- Al2PAs [R3m]: revTPSS me* 0.31 mₑ
- HfSSe [Cm], sheet, 2 layers: PBE (remark: doubtful) me* 0.37 mₑ
- HfZr2Se6 [R-3], sheet, 4 layers: PBE me* 0.38 mₑ
- Ga6P3SbAs2 [Pm]: r2SCAN me* 0.09 mₑ
- WSSe [P-3m1], isolated sheet, 2 ML: LDA me* 0.57 mₑ
- CaPbHf2O6 [I-42m]: LDA+U (remark: doubtful) me* 0.44 mₑ
- GeBiSbTe4 [R3m]: r2SCAN (remark: doubtful) me* 0.25 mₑ
- SnGeSi2O8 [Pm]: rSCAN me* 0.36 mₑ